Crystal  Symmetry  Case  Theory  50% thermal conductivity accumulation frequency at 100 nm grain size [cm⁻¹]  90% thermal conductivity accumulation frequency at 100 nm grain size [cm⁻¹]
O4Sr2Tc  No. 139  at 300 K  DFT-r2SCAN  118  507
Sn3O4 (tritin tetroxide)  No. 135  at 300 K  DFT-r2SCAN  50  233
betaII-lithium iron silicate  -  at 600 K  r2SCAN+U  85  242
ZnMnGa4Se8  C2  at 300 K  r2SCAN+rVV10  47  89
wurtzite beryllium sulphide  -  at 600 K  DFT-r2SCAN  202  285
ZnNiP4O12  C2/c  at 300 K  r2SCAN+U  64  239
CdCu2S2Se2Si  No. 42  at 600 K  DFT-r2SCAN  37  77
MoMn2P12  C2/c  at 300 K  DFT-r2SCAN  143  250
Ca2O4Ti  No. 62  at 300 K  DFT-r2SCAN  91  199
AlSe (aluminum monoselenide)  No. 187  at 600 K  r2SCAN+rVV10  81  120
AlNaP2S6  No. 43  at 300 K  DFT-r2SCAN  48  112
Bi2CuIrO8  No. 65  at 300 K  DFT-r2SCAN  72  182